{"formula": "bare W(110)", "case": "reaction [C2H6N]* + WF6 → F* + [C2H6N]WF5 at a full inhibitor layer of bis(dimethylamino)dimethylsilane (bound by SiMe2(NMe2)2 → SiC4H12N* + C2H6N*; 1.3 per nm²), 1.48 nm² cell, gas at 10 Pa", "xc": "transition-state theory on r²SCAN+rVV10", "remark": "not checked against measurements; a lower path may exist; an unconfirmed saddle; other bonds change too; with estimated vibrations", "common logarithm of the net per-site reaction rate in s⁻¹ at 250 °C, competition from other reactions ignored": 2.5, "common logarithm of the net per-site reaction rate in s⁻¹ at 400 °C, competition from other reactions ignored": 3.2, "common logarithm of the net per-site reaction rate in s⁻¹ at 550 °C, competition from other reactions ignored": 3.5}
{"formula": "clean Ru(0001)", "case": "reaction HfCl4 → HfCl3* + Cl* at a full inhibitor layer of 3-hexyne (bound by hexyne → C6H9* + ½ H2; 3.2 per nm²), less one molecule per cell,, at a gas pressure of 10 Pa, in a 1.57 nm² simulation cell", "xc": "transition-state theory on rev-vdW-DF2//r²SCAN+rVV10", "remark": "not checked against measurements; from a constrained structure, not a true saddle; the top may be a constrained point on the way into the layer; with estimated vibrations", "k_B T² d ln k/dT for the reaction from the adsorbed state at 250 °C [eV]": 0.35, "base-10 logarithm of the per-site forward rate in s⁻¹ at 250 °C, assuming no reverse reaction": -1.0}
{"formula": "alpha-cristobalite SiO2(101) with 4.9 surface NH2 sites/nm²", "case": "reaction N-H* + Hf(MeCp)2Me(OMe) → N-Hf(MeCp)2Me* + MeOH (Hf(MeCp)2Me(OMe) = methoxo(methyl)bis(methylcyclopentadienyl)hafnium), at a gas pressure of 10 Pa, in a 1.63 nm² simulation cell", "xc": "transition-state theory on HSE06-D3(BJ)//r²SCAN+rVV10", "remark": "r2SCAN+rVV10 missed its lab check on sticking probabilities; the slab has a lower form; the surface is metastable, as it has a lower form", "common logarithm of the net per-site reaction rate in s⁻¹ at 150 °C, competition from other reactions ignored": -7.6, "common logarithm of the net per-site reaction rate in s⁻¹ at 250 °C, competition from other reactions ignored": -7.1, "common logarithm of the net per-site reaction rate in s⁻¹ at 350 °C, competition from other reactions ignored": -6.7, "common logarithm of the net per-site reaction rate in s⁻¹ at 450 °C, competition from other reactions ignored": -6.4}
{"formula": "amorphous HfO2 surface with an OH density of 6.7 nm⁻²", "case": "reaction O-H* + GaCl3 → O-GaCl2* + HCl at a full inhibitor layer of (dimethylamino)trimethylsilane (bound by SiMe3(NMe2) + H* → SiC3H9* + C2H7N; 2.5 per nm²), slab cell with a surface area of 1.19 nm²", "xc": "HSE06-D3(BJ)//r²SCAN+rVV10", "remark": "not checked against measurements; one patch of a glass that a learned potential made", "reaction energy to the fully separated products, referenced to the separated reactants [eV]": -0.68}
{"formula": "clean Cu(111)", "case": "RuO4 adsorbed on a full inhibitor layer of butyltrihydroxysilane (bound by Si(nBu)(OH)3 → SiC4H11O3* + ½ H2; 5.4 per nm²), slab cell with a surface area of 1.48 nm²", "xc": "rev-vdW-DF2//r²SCAN+rVV10", "remark": "not checked against measurements; the reference layer relaxed to a lower form", "molecular adsorption energy (negative if bound) [eV]": -0.37}
{"formula": "bare TiN(100)", "case": "reaction Mo(cht)(CO)3 → Mo(cht)(CO)2* + CO* (Mo(cht)(CO)3 = tricarbonyl(cycloheptatriene)molybdenum) at a full inhibitor layer of 3-hexyne (bound by hexyne → C6H9* + ½ H2; 2.8 per nm²), 1.78 nm² cell, gas at 10 Pa", "xc": "transition-state theory on optB88-vdW//r²SCAN+rVV10", "remark": "not checked against measurements; from a constrained structure, not a true saddle; with estimated vibrations", "log10 of the forward rate constant from the adsorbed state (s⁻¹) at 250 °C": -7.8}
{"formula": "amorphous Al2O3 surface with an OH density of 7.2 nm⁻²", "case": "reaction C6H15OSi* + H2 → C6H16OSi + H* at a full inhibitor layer of butyl(dimethylamino)dimethylsilane (bound by SiMe2(nBu)(NMe2) + H* → SiC6H15* + C2H7N; 2.7 per nm²), at a gas pressure of 10 Pa, in a 1.11 nm² simulation cell", "xc": "transition-state theory on rev-vdW-DF2//r²SCAN+rVV10", "remark": "r2SCAN+rVV10 missed its lab check on layers' densities and losses; one patch of a glass that a learned potential made; the slab has a lower form", "k_B T² d ln k/dT for the reaction from the adsorbed state at 250 °C [eV]": 1.81, "log10 of the forward rate constant from the adsorbed state (s⁻¹) at 250 °C": -5.9, "common logarithm of the rate coefficient for the reverse process (per second) at 250 °C": 12.8, "lg of the reactive collision probability at the surface at 250 °C": -20.6}